LDA gives TiOs2 (space group P63/mmc) (on the lattice of ZrOs2) a density of states within about 0.4 eV of the Fermi level of 1.123 states/eV per atom.